Simulation summary

According to r2SCAN, a Mg-on-Ga substitution (site 1 of 3) in ordered Ga<sub>0.6</sub>Al<sub>0.4</sub>Sb (space group No. 8) (Mg doping level: 11.1%) has a length of lattice vector a of 14.49 Å, a b-axis lattice constant of 4.375 Å, a c lattice constant of 10.65 Å, an average nearest-neighbor distance at the 4-coordinate dopant site of 2.758 Å and a relative change in volume per atom of 0.898 %.
At the r2SCAN level, In2GaAlP4 (space group Cm) shows a length of lattice vector a of 13.31 Å, a b-axis lattice constant of 4.008 Å, a c lattice constant of 6.976 Å, a theoretical density of 4.079 g/cc, a ⟨d<sub>NN</sub>⟩ of 2.412 Å and a ∠(a, c) of the conventional cell of 99.88 deg.
According to LDA, Ti<sub>3</sub>SnSi<sub>4</sub>S<sub>16</sub> (space group No. 119) has a conduction-band effective mass of 0.55 m_0.
According to PBE, the (11-20) surface of SnHfGe2 (space group R3m) (8.7 Å film) (remark: doubtful: the cells may differ in a second way, such as a distortion that only some of them made, so their differences needn't come from the stated change) has a work function Φ of 4.54 eV.